Computed values

* Cl2 adsorbed on W(110), with half a layer of O in threefold hollows (2×1), coverage 0.88 per nm², reacted: split into 2 × Cl (on W), 1 Cl-Cl bond opened: vdW-DF2 d_min(Cl_ads-W_surf) 2.55 Å